Q: What does TM give for Mg8 Pd2 Sn3 (Cmmm)?
A: The N(E) within ~0.4 eV of EF is 0.328 states/eV per atom.

Task: estimate the DFT (PBEsol) result for a neutral Ta vacancy (6-fold site) in Ta4B3Sn (P63/mmc) (48-atom cell).
Answer: N(E) within ~0.4 eV of EF 0.295 states/eV per atom

Task: estimate the DFT (PBEsol) result for V_Te^× (site 1 of 8) in Cd5 Hg2 Mg1 Te8 (Pm) (32-atom simulation cell).
Answer: N(E) within ~0.4 eV of EF 0.217 states/eV per atom

Task: estimate the r2SCAN+rVV10 result for C_i^× in Cr1 Mn1 Si2 Y1 (I-4m2) (25-atom simulation cell).
Answer: N(E) within ~0.4 eV of EF 0.444 states/eV per atom, spin polarisation in the vicinity of the Fermi level 5.52 %, total spin moment ms of the cell 3.771 μ_B and largest atomic spin magnetic moment 3.426 μ_B

Q: What does TM give for ZrNiCuAl (F-43m)?
A: The N(E) within ~0.4 eV of EF is 0.470 states/eV per atom.

Task: estimate the optB88-vdW result for Au_Cu in Ca4 Cu1 (Pm-3m) (1/8 substitution) (remark: doubtful).
Answer: N(E) within ~0.4 eV of EF 1.010 states/eV per atom

Task: estimate the AM05 result for Ni_Mg^× in Hf1 Mg1 Ni4 (F-43m) (24-atom simulation cell).
Answer: N(E) within ~0.4 eV of EF 0.792 states/eV per atom

Q: What does HSEsol give for Co7 Ge3 Si3 Ti4 (R3m)?
A: The N(E) within ~0.4 eV of EF is 0.609 states/eV per atom.

Task: estimate the DFT (PBEsol) result for Ti_V in Ru5 Ta2 V1 (Pbam) (1/4 substitution).
Answer: N(E) within ~0.4 eV of EF 0.584 states/eV per atom

Q: What does optB86b-vdW give for Ag1 Au5 (P4/mmm)?
A: The N(E) within ~0.4 eV of EF is 0.300 states/eV per atom.

Q: What does DFT (r2SCAN) give for Fe1 Ru5 Sc6 (C2/m)?
A: The N(E) within ~0.4 eV of EF is 0.653 states/eV per atom, the spin polarisation in the vicinity of the Fermi level is -16.16 % and the largest atomic spin magnetic moment is 2.811 μ_B.

Q: What does r2SCAN-L give for Ga4 Hf1 Zn2 Zr1 (I4/mmm)?
A: The N(E) within ~0.4 eV of EF is 0.266 states/eV per atom.